First-principles data

Ag1 Al6 Sr1 in P4/mmm, tetragonal, (102) slab, top layer Al, then Al and Al by r2SCAN => surface energy 0.95 J/m²
HfSiO4 (hafnium silicate) in I41/amd, tetragonal, (100) slab, top layer O, then HfSiO2 by r2SCAN => surface energy 1.16 J/m²
CaYCuSe2S in Cmcm, (001) surface, ending in half a plane of CaCuS over Se by r2SCAN => surface energy 0.56 J/m²
Hf2AlSi2 in Immm, (121) surface, ending in Hf over Si by r2SCAN => surface energy 1.39 J/m²
ScTi3N4 in Cmmm, (201) surface, ending in ScTi3N4 over ScTi3N4 by r2SCAN => surface energy 1.46 J/m²
B2 WMo in Pm-3m, (100) surface, ending in half a plane of Mo over W by r2SCAN => surface energy 3.58 J/m²
P2 Pd2 Sr1 in I4/mmm, tetragonal, (101) slab, top layer P, then Pd by r2SCAN => surface energy 0.98 J/m²
Al1 F5 Mn1 in Cmcm, orthorhombic, (001) slab, top layer half a layer of AlF, then 2 F by r2SCAN+U => surface energy 0.83 J/m²
Au2 Si2 Tb1 in I4/mmm, tetragonal, (103) slab, top layer Au, then Si by r2SCAN => surface energy 0.88 J/m²
BeBr2 in Ibam, (110) surface, ending in Br over Br and 2 Be by r2SCAN+rVV10 => surface energy 0.10 J/m²
Ca2 Lu1 O6 Ru1 in P21/c, monoclinic, (010) slab, top layer O, then O and Ca by r2SCAN => surface energy 1.43 J/m²
Cu2 O5 Sr3 in Immm, orthorhombic, (001) slab, top layer O, then Sr by r2SCAN => surface energy 0.67 J/m²
C1 Mo1 Ta1 in P4/nmm, tetragonal, (100) slab, top layer half a layer of C1 Mo1 Ta1, then C1 Mo1 Ta1 by r2SCAN => surface energy 3.16 J/m²
Au1 Ga5 Te8 in C2, monoclinic, (100) slab, top layer half a layer of Te, then Ga by r2SCAN+rVV10 => surface energy 0.42 J/m²
Ag4 Sc1 Y3 in P4/mmm, tetragonal, (110) slab, top layer Ag4 Sc1 Y3, then Ag4 Sc1 Y3 by r2SCAN => surface energy 1.10 J/m²
antiperovskite Mn3RhN in Pm-3m, cubic, (110) slab, top layer half a layer of Mn, then MnRhN by r2SCAN => surface energy 1.93 J/m²